DFT results

NbZrSTe3 (space group P3m1), on the lattice of NbPtSTe3 | optB88-vdW | computed bandgap energy 0.00 eV
La2AgAuGa4 (space group Amm2) | r2SCAN+rVV10+SOC | atomic volume 20.8 Å³/atom
Sc$_{5}$Co (space group C2/m, no. 12), -0.5% biaxial strain in the (001) plane | r²SCAN | longest Co–X distance (X = first-shell neighbor) 2.808 Å | strain perpendicular to the (001) plane 0.423 %
Fe$_{2}$Mn$_{3}$Pt$_{2}$Ni (space group Amm2, no. 38) | r²SCAN | mean density of states in a window of roughly ±0.2 eV centred on E$_{F}$ 0.954 states/eV per atom | spin polarization ratio near the Fermi energy -21.30 % | largest local magnetic moment (spin contribution) 3.442 μB
ScAg$_{5}$ (space group C2/m, no. 12), -1% biaxial strain in the (010) plane | HSEsol | mean density of states in a window of roughly ±0.2 eV centred on E$_{F}$ 0.356 states/eV per atom | energy relative to the unstrained structure 0.372 meV/atom | mean in-plane normal stress in the tension-positive convention -0.618 GPa
MoCr$_{3}$Al$_{2}$C$_{2}$ (space group P3m1, no. 156) | HSE | mean density of states in a window of roughly ±0.2 eV centred on E$_{F}$ 0.324 states/eV per atom | arithmetic mean of the Voigt and Reuss shear moduli 156.4 GPa | E$_{VRH}$ 378.9 GPa | c$_{11}$ 423.2 GPa | c$_{12}$ 104.3 GPa | c$_{13}$ 132.6 GPa
CeSF (cerium fluorosulfide) (space group P4/nmm, no. 129) | r²SCAN | spin polarization ratio near the Fermi energy 98.00 % | largest local magnetic moment (spin contribution) 0.941 μB
Lu$_{2}$SSe$_{2}$ (space group Immm, no. 71) | GGA-PBEsol | ΔE$_{f}$ -1.86 eV atom⁻¹
SrSn2Te3 (space group Immm) | EV93 | directionally averaged hole effective mass (harmonic mean) 0.123 mₑ
ReFe$_{4}$Co$_{4}$Ni (space group P4mm, no. 99) | GGA-PBEsol | ΔE$_{f}$ 0.03 eV atom⁻¹
Bi4Te2S (space group R-3m) | vdW-DF3-opt2 | atomic volume 32.4 Å³/atom
YTi$_{2}$Al$_{4}$ (space group I4/mmm, no. 139) | MACE-MPA-0 (machine-learned potential) | arithmetic mean of the Voigt and Reuss shear moduli 55.50 GPa | E$_{VRH}$ 137.6 GPa | c$_{11}$ 148.2 GPa | c$_{12}$ 69.44 GPa | c$_{13}$ 53.06 GPa | c$_{33}$ 145.7 GPa
AgGa$_{4}$AlSe$_{8}$ (space group P$\bar{4}$2m, no. 111), on the lattice of AgIn4AlSe8 | r²SCAN | c$_{33}$ 32.90 GPa | c$_{44}$ 21.05 GPa | isotropic Poisson ratio (VRH) 0.158 | polycrystalline longitudinal elastic wave velocity v$_{l}$ 3.292 km/s | transverse wave speed c$_{T}$ in a polycrystalline solid 2.098 km/s | Debye temperature (elastic) 224.9 K
Zr2Hf4TaMoGe4 (space group I4mm) | HSE | atomic volume 18.7 Å³/atom
ZrNi$_{2}$As$_{2}$ (space group I4/mmm, no. 139), on the lattice of ZrNi2P2 | GGA-PBEsol | mean density of states in a window of roughly ±0.2 eV centred on E$_{F}$ 0.388 states/eV per atom
W$_{3}$S$_{2}$Se$_{4}$ (space group P3m1, no. 156) | HSE06+D3(BJ) | computed bandgap energy 1.12 eV
B2 cobalt monosilicide, +0.8% uniaxial strain along [001] | GGA-PBEsol | atomic volume 10.4 Å³/atom
BaAl$_{2}$SnO$_{6}$ (space group P4/mmm, no. 123) | r²SCAN | crystal density 6.322 g/cm³ | mean nearest-neighbour distance 2.005 Å | cell parameter a 3.801 Å | cell parameter along the c axis 7.379 Å | mean distance between the aluminum site and the 6 closest atoms 1.888 Å
Sc$_{2}$B$_{3}$N$_{5}$ (space group I$\bar{4}$m2, no. 119) | HSE | computed minimum vertical band gap 1.207 eV
Mn$_{3}$Ru$_{3}$Pt$_{2}$Ni$_{2}$ (space group P4mm, no. 99), on the lattice of Mn3Fe3Pt2Ni2 | GGA-PBEsol | computed bandgap energy 0.00 eV
Fe$_{2}$CoPt$_{3}$ (space group P2/m, no. 10) | PET-OMat-S (machine-learned potential) | lowest Γ-point phonon frequency excluding acoustic modes (imaginary reported as negative) 68.48 1/cm
Cd3HgS2Se2 (space group R-3m) | MACE-MPA-0 (machine-learned potential) | ΔE$_{f}$ -0.38 eV atom⁻¹
Lu$_{4}$PdPtN$_{4}$ (space group Cmmm, no. 65) | PET-OMat-S (machine-learned potential) (remark: without LO-TO splitting) | ω$_{max}$(Γ) 636 1/cm
MnFe$_{4}$Pd$_{2}$Ni (space group P4/mmm, no. 123), +2.4% uniaxial strain along [100], other dimensions held | MGGAC | magnetic moment per atom 2.18 μB per atom